DFT results

HSE run on AgAlCl3Br (space group P1), on the lattice of AgGaCl3Br finished: calculated smallest direct gap = 5.124 eV
HSE06+D3 run on SnH4 (space group C2/c), at 3 GPa finished: calculated smallest direct gap = 5.513 eV
optPBE-vdW run on BaCd2O3 (space group P-3m1) finished: mean atomic volume = 16.0 Å³ per atom
GGA-PBEsol run on VAu5 (space group P4/mmm) (remark: not the ground state; doubtful) finished: E_form = -0.01 eV per atom
GGA-PBEsol run on cuprite Cu2O, +3% uniaxial strain along [110] finished: calculated smallest direct gap = 0.530 eV; vs experimental value: unstrained Cu2O (Pn-3m): band gap = 2.17 eV
BEEF-vdW run on Tl2Pb2S3 (space group C2/m), +2% biaxial strain in the (001) plane finished: elastic strain energy = 4.069 meV atom⁻¹, average in-plane stress (tensile positive) = 1.052 GPa
r²SCAN run on TiNb2Mn3 (space group P4/mmm), +0.5% uniaxial strain along [100] finished: unit-cell edge length c = 9.049 angstrom, density ρ = 7.938 g cm⁻³, nearest-neighbor distance averaged over all atoms = 2.616 angstrom, shortest bond length from Mn to its first coordination sphere = 2.609 angstrom, first-shell Mn bond distance (max.) = 2.642 angstrom, mean lateral strain ε_lat = -0.103 %
GGA-PBEsol run on ordered CsAlSe0.5S1.5 (space group Pm) finished: mean atomic volume = 34.2 Å³ per atom